{"compound": "Na2AgBi", "space_group": "Cmcm", "method": "r2SCAN+rVV10", "zz component of the Na electric-field-gradient tensor in its principal axis system [×10²¹ V/m²]": -0.49, "electric field gradient asymmetry η at the sodium nucleus": 0.91, "size of the Na NMR quadrupolar coupling CQ [MHz]": 1.24, "highest Na NQR frequency [MHz]": 0.700, "zz component of the Ag electric-field-gradient tensor in its principal axis system [×10²¹ V/m²]": -16.3, "electric field gradient asymmetry η at the silver nucleus": 0.43}
{"compound": "TeS2", "space_group": "C2", "method": "r2SCAN+rVV10", "C11 [GPa]": 16.7, "C12 [GPa]": 9.6, "C13 [GPa]": 16.6, "C22 [GPa]": 22.1, "C23 [GPa]": 18.1, "C33 [GPa]": 85.0}
{"compound": "PrYNBr3", "space_group": "No. 12", "method": "r2SCAN+rVV10", "NN Y–N separation [Å]": 2.22, "NN Pr–N separation [Å]": 2.42, "NN Y–Br separation [Å]": 2.91, "NN Pr–Br separation [Å]": 3.01}
{"compound": "C14H12Cl2O2", "space_group": "No. 2", "method": "r2SCAN+rVV10 shifted to the HSE06 gap", "static refractive index n(0)": 1.87, "clamped-ion dielectric permittivity ε(∞)": 3.49, "n(589 nm)": 1.97, "long-wavelength birefringence": 0.533, "589 nm birefringence": 0.671, "Abbe number Vd": 8.9}
{"compound": "C8H20N2O2S", "space_group": "C2/c", "method": "r2SCAN with spin–orbit coupling", "valence-band spin splitting Δv [meV]": 0.00, "α (VB spin splitting) [eV Å]": 0.00, "conduction-band spin splitting [meV]": 0.00, "conduction band spin splitting parameter αc [eV Å]": 0.00}
{"compound": "Cs2TlZn3F12", "space_group": "No. 166", "method": "r²SCAN", "shear modulus of elasticity [GPa]": 25.0, "Young's modulus E [GPa]": 64.3, "Poisson's coefficient ν": 0.29, "mass density [g/cm³]": 5.05, "bulk modulus −V(∂P/∂V) [GPa]": 49.2, "universal anisotropy factor AU": 0.17}
{"compound": "Ba3Sr5Cu4Co4O24", "space_group": "No. 8", "method": "r2SCAN+U", "volume per atom [Å3/atom]": 12}
{"compound": "KPbMoF6", "space_group": "No. 163", "method": "r2SCAN+U", "volume per atom [Å3/atom]": 18}
{"compound": "Ba2MnP2", "space_group": "Ibam", "method": "r2SCAN+rVV10", "volume per atom [Å3/atom]": 28}
{"compound": "Ba3ErSb3", "space_group": "No. 15", "method": "r2SCAN+rVV10", "remark": "4f levels left out", "calculated band-gap energy [eV]": 0.5}
{"compound": "Cu2ZnAlS4", "space_group": "No. 121", "method": "r²SCAN", "ωp [eV]": 1.92, "root-mean-square Fermi velocity [×10⁵ m/s]": 2.29, "ρ0 × λ [×10⁻¹⁶ Ω m²]": 31.7, "minimum plasma energy ħω_p [eV]": 1.10, "maximum plasma frequency [eV]": 2.22, "product of resistivity and electron mean free path along the most favourable axis [×10⁻¹⁶ Ω m²]": 24.1}
{"compound": "La2Te4SO14", "space_group": "P-1", "method": "r²SCAN", "pressure coefficient of the band gap dE_g/dP [meV/GPa]": 19.2, "calculated volumetric deformation potential of the energy gap [eV]": -0.76, "bulk modulus −V(∂P/∂V) [GPa]": 39.8}
{"compound": "Ti6Sn2As", "space_group": "No. 189", "method": "r²SCAN", "ωp [eV]": 2.13, "root-mean-square Fermi velocity [×10⁵ m/s]": 2.50, "ρ0 × λ [×10⁻¹⁶ Ω m²]": 29.5, "minimum plasma energy ħω_p [eV]": 1.39, "maximum plasma frequency [eV]": 3.11, "product of resistivity and electron mean free path along the most favourable axis [×10⁻¹⁶ Ω m²]": 14.2}
{"compound": "YAu4Zn6", "space_group": "No. 187", "method": "r²SCAN", "bandwidth of hyperbolic dispersion [eV]": 0.00, "mean ε2 over 800–2500 nm (interband only, no Drude term)": 53}
{"compound": "Li2VF6", "space_group": "No. 136", "method": "r2SCAN+U", "average net Bader charge per Li atom [e]": 0.92, "average net Bader charge per V atom [e]": 2.45, "average net Bader charge per F atom [e]": -0.72}
{"compound": "TiPd4Al5", "space_group": "No. 123", "method": "r²SCAN", "titanium 3d occupation number per atom": 3.0, "normalized first moment of the occupied Ti 3d projected density of states about EF [eV]": -1.33, "palladium 4d occupation number per atom": 9.4, "normalized first moment of the occupied Pd 4d projected density of states about EF [eV]": -4.16, "aluminum 3p occupation number per atom": 2.2, "normalized first moment of the occupied Al 3p projected density of states about EF [eV]": -3.99}
{"compound": "YPdPt4Al2", "space_group": "No. 139", "method": "r²SCAN", "formation enthalpy [eV per atom]": -1.1}
{"compound": "La(CO3)F", "space_group": "No. 189", "method": "GW (G0W0@r2SCAN)", "calculated smallest direct band-gap energy Eg,dir [eV]": 8.77, "quasiparticle renormalization factor Z at the VBM": 0.79, "renormalisation factor Z at the conduction-band minimum": 0.83, "bandgap calculated with spin–orbit coupling (SOC) [eV]": 8.23, "calculated minimum vertical band gap in the presence of SOC [eV]": 8.69}
{"compound": "MgNi12B5", "space_group": "No. 71", "method": "r²SCAN", "B–B nearest-neighbor distance [Å]": 1.77, "NN Ni–B separation [Å]": 1.97, "NN Mg–Ni separation [Å]": 2.44}
{"compound": "LiGa4VO8", "space_group": "No. 12", "method": "HSE", "calculated smallest direct band-gap energy Eg,dir [eV]": 2.87}
{"compound": "Sr5Ni2Zn5", "space_group": "C2/m", "method": "r²SCAN", "partial DOS of Sr 4d states at EF per eV and Sr atom": 0.78, "partial DOS of Ni 3d states at EF per eV and Ni atom": 0.42, "partial DOS of Zn 3d states at EF per eV and Zn atom": 0.006}
{"compound": "Ca2YPaSb4", "space_group": "No. 10", "method": "r2SCAN+rVV10", "mean atoms-in-molecules (AIM) basin volume for Ca [Å³]": 15.0, "mean atoms-in-molecules (AIM) basin volume for Y [Å³]": 17.0, "mean atoms-in-molecules (AIM) basin volume for Pa [Å³]": 23.5, "mean atoms-in-molecules (AIM) basin volume for Sb [Å³]": 44.1}
{"compound": "Cu4Ga3", "space_group": "No. 148", "method": "r²SCAN", "partial DOS of Cu 3d states at EF per eV and Cu atom": 0.094, "partial DOS of Ga 4s states at EF per eV and Ga atom": 0.16, "partial DOS of Ga 4p states at EF per eV and Ga atom": 0.25}
{"compound": "LaAu2GaSi", "space_group": "No. 129", "method": "r²SCAN", "bandgap calculated with spin–orbit coupling (SOC) [eV]": 0.00}
{"compound": "Mn5CrO8", "space_group": "No. 12", "method": "r2SCAN+U", "me* (DOS) [mₑ]": 2.4, "300 K effective density of conduction-band states NC [cm⁻³]": 9.1e+19, "spacing of the two lowest conduction bands in the spin channel of the CBM [eV]": 0.03, "hole effective mass mp* [mₑ]": 5.9, "mdh* [mₑ]": 5.0, "effective density of states in the valence band at room temperature [cm⁻³]": 2.8e+20}
{"compound": "Rh3Ir2Pt3", "space_group": "No. 71", "method": "r²SCAN", "mean ε2 over 800–2500 nm (interband only, no Drude term)": 74}
{"compound": "MnCoZn4", "space_group": "No. 12", "method": "r²SCAN", "ωp [eV]": 2.96, "root-mean-square Fermi velocity [×10⁵ m/s]": 3.73, "ρ0 × λ [×10⁻¹⁶ Ω m²]": 22.7, "minimum plasma energy ħω_p [eV]": 2.36, "maximum plasma frequency [eV]": 3.78, "product of resistivity and electron mean free path along the most favourable axis [×10⁻¹⁶ Ω m²]": 15.5}
{"compound": "Yb3H8", "space_group": "No. 162", "method": "r²SCAN", "bandgap calculated with spin–orbit coupling (SOC) [eV]": 0.00}
{"compound": "BaAg4In4", "space_group": "No. 137", "method": "r²SCAN", "indium 5p occupation number per atom": 2.4, "normalized first moment of the occupied In 5p projected density of states about EF [eV]": -2.72}
{"compound": "Cs2KMn2Br7", "space_group": "No. 139", "method": "r2SCAN+U+rVV10", "hole effective mass mh* in the (001) plane [mₑ]": 4.8, "c-axis hole effective mass [mₑ]": 4.8}
{"compound": "SrAgF5", "space_group": "C2/c", "method": "r²SCAN", "average net Bader charge per Ag atom [e]": 1.62, "average net Bader charge per Sr atom [e]": 1.75, "average net Bader charge per F atom [e]": -0.67}
{"compound": "Li2(OH)I", "space_group": "No. 62", "method": "r²SCAN", "zz component of the Li electric-field-gradient tensor in its principal axis system [×10²¹ V/m²]": 0.21, "electric field gradient asymmetry η at the lithium nucleus": 0.89, "size of the Li NMR quadrupolar coupling CQ [MHz]": 0.202, "highest Li NQR frequency [MHz]": 0.114, "zz component of the O electric-field-gradient tensor in its principal axis system [×10²¹ V/m²]": 12.5, "electric field gradient asymmetry η at the oxygen nucleus": 0.06}